{"formula": "gas-phase electron-impact dissociative ionization e + PHCl₂ → PCl₂⁺ + H + 2e", "xc": "PBE0-D3(BJ)//ωB97X-D3(BJ)", "remark": "not checked against measurements", "E_th (thermochemical, 0 K) [eV]": 11.60}
{"formula": "atomic bromine adsorbed as a layer on Mo(321)", "case": "periodic surface cell of 1.11 square nanometres", "xc": "optB88-vdW//rev-vdW-DF2", "remark": "a forced packing, past saturation", "adlayer formation energy per adsorbate at 12.6/nm², with gas-phase Br₂ as the reference state [eV]": -1.58}
{"formula": "gaseous Rh(NMe2)⁻", "case": "doublet, anion of: (dimethylamido)rhodium", "xc": "ωB97M-V//ωB97X-D3(BJ)", "remark": "spin-contaminated", "electronic energy of the quartet relative to the doublet [eV]": 0.16}
{"formula": "a-HfO₂ (6.7 OH/nm²)", "case": "reaction [C2H5O]* + Hf(NMe2)4 → NMe2* + [C2H5O]Hf(NMe2)3 (Hf(NMe2)4 = tetrakis(dimethylamido)hafnium) at a full inhibitor layer of ethanol (bound by EtOH + OH* → C2H5O* + H2O; 5.9 per nm²), less one molecule per cell,, 1.19 nm² supercell, gas pressure 10 Pa", "xc": "transition-state theory on r²SCAN+rVV10", "remark": "not checked against measurements; a higher saddle may lie on the way; an unconfirmed saddle; one patch of a glass that a learned potential made; with estimated vibrations", "log10 of the site-normalised net rate (s⁻¹) at 150 °C, parallel reactions not considered": -23.7, "log10 of the site-normalised net rate (s⁻¹) at 250 °C, parallel reactions not considered": -20.6, "log10 of the site-normalised net rate (s⁻¹) at 350 °C, parallel reactions not considered": -18.6}
{"formula": "SiH₄ on Si(111) terminated by one H atom per surface Si atom", "case": "molecularly adsorbed at 0.87 per nm²", "xc": "RPBE-D3//r²SCAN+rVV10", "remark": "not checked against measurements", "binding energy to the surface (negative if bound) [eV]": -0.14}
{"formula": "the reaction CH3CCH3* → CH3CCH2* + H* on Ni/Si-terminated NiSi(111)", "xc": "harmonic transition-state theory on RPBE//rev-vdW-DF2", "log10(k_f/s⁻¹) at 200 °C": 6.4, "log10(k_f/s⁻¹) at 300 °C": 7.7, "log10(k_f/s⁻¹) at 400 °C": 8.6, "log10 of the reverse reaction rate per site in s⁻¹ at unit coverages and 300 °C": -1.1}
{"formula": "O vacancy close to the Si(111)/SiO₂ interface", "case": "d = 1.0 Å from interface 2 into a-SiO₂, local coordination 2 × Si", "xc": "hybrid DFT (HSE06)", "remark": "one site in one model; this method missed its lab check", "a_iso (29Si, atom with the most spin, q = +1) [MHz]": -267.2}
{"formula": "B-doped m-ZrO₂ (P21/c), 6.25 cat% B, with 1.56% compensating O vacancies", "case": "fully relaxed Zr₃₀B₂O₆₃ supercell, one special quasi-random structure", "xc": "hybrid DFT (HSE06)", "remark": "not checked against measurements", "ε_∞ (mean)": 4.36}
{"formula": "amorphous InGaZnO4 (cooled at 270 K/ps)", "case": "Ga atom (bonded to 4 O; 3.28 Å from the defect) at interstitial H (charge -1; as a hydroxyl; nearest metals Ga at 2.5 Å, Zn at 2.6 Å, Ga at 2.6 Å, In at 2.8 Å and Ga at 3.0 Å)", "xc": "HSE06 on r²SCAN geometries", "remark": "such values missed their lab check; a learned potential made the glass; metals trap two of the electrons, and in HSE06 such forms are almost never as stable as charge +1; includes a lasting rearrangement of the glass", "quadrupole interaction constant C_Q of the ⁷¹Ga nucleus [MHz]": 16.6}
{"formula": "GB diffusion of B in bcc W (along the Σ5(310)[001] STGB)", "xc": "DFT (PBEsol)", "remark": "the same calculation in r2SCAN missed its lab check", "Q ∥ [001] (incl. any defect formation) [eV]": 2.80, "Q ∥ [1-30] (incl. any defect formation) [eV]": 2.80, "minimum activation energy over directions, referenced to bulk diffusion [eV]": 1.20, "segregation-corrected activation energy difference, Q_gb + E_seg − Q_bulk (easiest direction) [eV]": -3.05}
{"formula": "Sc-doped m-Hf₀.₅Zr₀.₅O₂ (P21/c), 6.25 cat% Sc, with 1.56% compensating O vacancies", "case": "coherent with the (001) plane of the polar phase at 0% biaxial strain, in its own most stable orientation, one SQS supercell (Hf₁₅Zr₁₅Sc₂O₆₃)", "xc": "DFT (LDA)", "remark": "not checked against measurements", "direction-averaged clamped-strain static permittivity": 18.1, "static relative permittivity perpendicular to the film plane, strain held fixed, long axis along the normal and twofold axis lying in the plane": 15.3, "ε_∞ (mean)": 5.12, "minimum principal value of the static relative permittivity tensor at fixed strain": 15.1, "intermediate principal low-frequency dielectric constant at constant strain, ionic plus electronic": 19.2, "maximum principal value of the clamped static dielectric tensor (constant strain)": 20.0}
{"formula": "elementary step *Ni(tmeda)Cl₂ + *AlCl₂ → *Ni(tmeda)Cl + *AlCl₃ on NiAl(110) (Al/Ni-terminated)", "case": "tmeda: tetramethylethylenediamine", "xc": "harmonic transition-state theory on optB88-vdW//rev-vdW-DF2", "remark": "the same calculation in rev-vdW-DF2 missed its lab check on barriers; the saddle is only one stage's, and another may be higher; DFT didn't follow the whole path", "log10 of the reverse reaction rate per site in s⁻¹ at unit coverages and 300 °C": 0.3}
{"formula": "Ru–In pair (neutral atoms, isolated)", "case": "state: lowest found, ratio: interaction energy / unscreened nuclear repulsion energy", "xc": "scalar-relativistic r²SCAN", "remark": "not checked against measurements", "Coulomb screening function at an internuclear distance of 0.35 Å": 0.0954, "Coulomb screening function at an internuclear distance of 0.4 Å": 0.0748, "Coulomb screening function at an internuclear distance of 0.45 Å": 0.0604, "Coulomb screening function at an internuclear distance of 0.5 Å": 0.0497, "Coulomb screening function at an internuclear distance of 0.6 Å": 0.0341, "Coulomb screening function at an internuclear distance of 0.7 Å": 0.0229}
{"formula": "gaseous RhOF⁻", "case": "quartet, anion of: fluorooxorhodium", "xc": "ωB97X-D3(BJ)", "mode 1 harmonic frequency (4 modes sorted low to high) [cm-1]": 157, "mode 2 harmonic frequency (4 modes sorted low to high) [cm-1]": 159, "mode 3 harmonic frequency (4 modes sorted low to high) [cm-1]": 466, "mode 4 harmonic frequency (4 modes sorted low to high) [cm-1]": 858}
{"formula": "an isolated pair of neutral Mo and Cd atoms", "case": "lowest electronic state found, classical scattering by the repulsive part of the potential, Mo striking Cd at rest, by laboratory energy", "xc": "scalar-relativistic r²SCAN", "remark": "not checked against measurements", "nuclear stopping cross section at 185 eV [eV Å²]": 473, "nuclear stopping cross section at 556 eV [eV Å²]": 885, "nuclear stopping cross section at 1854 eV [eV Å²]": 1690, "nuclear stopping cross section at 5561 eV [eV Å²]": 2750}
{"formula": "the reaction CH2C(N)CH2O* + O* → CH2C(N)CHO* + OH* on Cu(111)", "xc": "rev-vdW-DF2", "remark": "not checked against measurements", "ΔE_rxn (species adsorbed separately) [eV]": -0.53}
{"formula": "aqueous conversion of [Ga(C4H3O6)(H2O)3] (octahedral, singlet, ligand bound by 1 alcohol O and 2 carboxyl O, protonated at alcohol O) to [Ga(C4H4O6)(OH)(H2O)2] (octahedral, singlet, ligand bound by 1 alcohol OH and 2 carboxyl O, protonated at alcohol O and coordinated alcohol O)", "case": "balanced by liquid water; ligand, in any protonation state: L-tartrate", "xc": "LC-ωPBE-D3(BJ)/SMD//B3LYP-D4 with no outer waters", "remark": "not checked against measurements", "standard Gibbs energy change (ΔG°, 25 °C) [kJ/mol]": 7.5}
{"formula": "hydroxylated monoclinic ZrO₂(-111) with 4.5 bridging OH nm⁻²", "case": "reaction C3H9Si* + H2O → C3H10OSi + H* at a full inhibitor layer of (dimethylamino)trimethylsilane (bound by SiMe3(NMe2) + H* → SiC3H9* + C2H7N; 3.0 per nm²), 1.33 nm² periodic slab model", "xc": "r²SCAN+rVV10", "remark": "this method missed its lab check on layers' densities and losses; a lower path may exist", "activation barrier from the adsorbed state [eV]": 1.25, "E_TS relative to the separated reactants [eV]": 0.36}
{"formula": "stack of α-In2Se3-type Ga2Se3 (fourfold side up), α-In2Se3-type Ga2Se3 (fourfold side down) and α-In2Se3-type Ga2Se3 (fourfold side up) (bottom to top) in AcBbA BcCaB CbAaC stacking", "case": "stacking listed bottom to top, anions in uppercase", "xc": "r²SCAN+rVV10", "remark": "not checked against measurements", "a (constrained to the monolayer lattice constant a_ML) [Å]": 3.776, "magnitude of the electrostatic potential step across a lone α-In2Se3-type Ga2Se3 layer on this lattice [V]": 1.285, "interlayer binding energy E_b per interface [meV Å⁻²]": 16.19, "dipole potential step (upper vacuum relative to lower vacuum) [mV]": 1308.1, "2D sheet polarization normal to the plane (positive toward the top) [pC/m]": 11.582}
{"formula": "ordered In₀.₁₂₅Al₀.₈₇₅N", "sg": "Cm, No. 8", "case": "N-site S, atomically ordered alloy, substitution at the 2a Wyckoff site, 4 neighbouring Al atoms, average site–Al distance 1.94 Å", "xc": "DFT (r2SCAN)", "QTAIM charge of the S atom with the defect in the +1 charge state [e]": -1.71}
{"formula": "TaN", "sg": "P-6m2", "case": "randomly placed Si atoms on Ta sites, 5.9 per 100 lattice sites, or 12% of the Ta sites, atoms at rest, averaged over directions", "xc": "PBEsol + Kubo-Greenwood", "remark": "not checked against measurements; the cells have too few levels near the Fermi level for a sure extrapolation; unreliable and perhaps mostly an artifact, as the method gives even the perfect crystal a sizable resistivity; the host has few or slow carriers, so it may be off severalfold", "ρ_res [μΩ·cm]": 620, "residual resistivity per unit defect concentration [μΩ cm per % of sites]": 110}
{"formula": "heavily Ga-doped Si₃Ge (P-4m2) with 2.08% substitution on the Ge sublattice (2.5×10²⁰ cm⁻³)", "case": "ordered alloy, periodically repeated neutral dopants, lattice constants fixed at the undoped r2SCAN values, no SOC", "xc": "LAK on r²SCAN geometries", "remark": "not checked against measurements", "VBM position above E_F [eV]": 0.152, "E_CBM − E_F [eV]": 1.042}
{"formula": "gas-phase reaction SiH3(OEt) → SiH2(OEt) + H", "xc": "a collision-limit estimate on ωB97M(2)//PBE0-D3(BJ)", "remark": "not checked against measurements", "log10 of the upper limit to the high-pressure-limit rate constant (s⁻¹) at 200 °C": -25.8, "log10 of the upper limit to the high-pressure-limit rate constant (s⁻¹) at 300 °C": -18.3, "log10 of the upper limit to the high-pressure-limit rate constant (s⁻¹) at 400 °C": -13.0}
{"formula": "formation of [Ga(C₂H₆O₇P₂)(H₂O)₄]⁺ from [Ga(H₂O)₆]³⁺ and C₂H₆O₇P₂²⁻ in aqueous solution with release of 2 H₂O", "case": "ligand, in any protonation state: 1-hydroxyethane-1,1-diphosphonate", "xc": "r²SCAN-D4/SMD//B3LYP-D4 with no outer waters", "remark": "the same calculation in ωB97M-V/SMD missed its lab check; the method's mean absolute error on like measurements is 8.8 log units", "log10 of the stability constant at 25 °C": 25.1}
{"formula": "initially bare MgO(100), after adsorbing 0.7 HF per nm²", "case": "reaction HF(g) → HF(surface, split or whole), 1.41 nm² cell", "xc": "r²SCAN+rVV10", "remark": "not checked against measurements", "average reaction energy from zero to this coverage [eV]": -1.14}
{"formula": "short-circuited SrRuO₃/BaTiO₃/SrRuO₃ (001) capacitor with a tetragonal P4mm film and SrO-terminated electrodes", "case": "thickness 17 cation planes, terminated by TiO₂, in-plane biaxial strain -2.2%, SrRuO₃ in the cubic perovskite structure strained to match the ferroelectric, abrupt junctions, single-domain state", "xc": "r²SCAN+rVV10", "remark": "not checked against measurements; sensitive to spin; a band edge is near the Fermi level in r2SCAN+rVV10, so carriers may spill into the film", "electric field across the film thickness (negative when opposing the polarisation) [MV/cm]": -3.9}
{"formula": "O vacancy near the interface of m-HfO₂(001) on a-SiO₂", "case": "0.5 Å from interface 2, on the monoclinic HfO₂ side", "xc": "DFT (r2SCAN)", "remark": "one site in one model; shallow levels aren't counted; includes a wider rearrangement of the stack", "thermodynamically stable charge state at E_F = E_VBM of monoclinic HfO₂ [e]": 2, "q_stable (E_F at CBM of m-HfO₂) [e]": -1}
{"formula": "Mo(CO)6 adsorbed on bare anatase TiO2(101)", "case": "coverage 0.86 per nm², intact", "xc": "r²SCAN+rVV10", "remark": "not checked against measurements", "binding energy to the surface (negative if bound) [eV]": -0.88}
{"formula": "cyclo[C(CHCH₂)CHCHCHCH]/IrSi(011), Si-terminated (axes b < a < c)", "xc": "rev-vdW-DF2", "q_Bader(ads) [e]": -1.19, "work-function difference between the surface with and without the adsorbate, one adsorbate per 1.57 nm² [eV]": -0.49, "top harmonic vibrational frequency of the adsorbed species [cm-1]": 3119}
{"formula": "α-cristobalite SiO₂(101) slab bearing 4.9 single silanols (≡Si-OH) per square nanometer of surface", "case": "band of the bend of CH bonded to two C (the 5th highest in wavenumber of 7 such; one mode per cell) at the reacting site after the step O-H* + SiPh(OMe)3 → O-SiPh(OMe)2* + MeOH, slab model with a cell area of 1.6 nm²", "xc": "DFT (PBEsol)", "remark": "not checked against measurements; the product may have lower forms; rough, from few k-points", "IR intensity per cell summed over both in-plane directions [km/mol]": 0.2}
{"formula": "loss of one F atom from adsorbed SiF₂I to the surface, forming SiFI* and F*, on Si-terminated WSi₂(112) in the tetragonal phase", "xc": "r²SCAN+rVV10//rev-vdW-DF2", "remark": "not checked against measurements", "ΔE_rxn (species adsorbed separately) [eV]": -0.36}
{"formula": "bond cleavage in isolated AlF₃(CO)⁻ giving AlF₃⁻ + CO", "xc": "ωB97M-V//ωB97X-D3(BJ)", "remark": "not checked against measurements", "energy change on dissociation at 0 K [eV]": 0.99}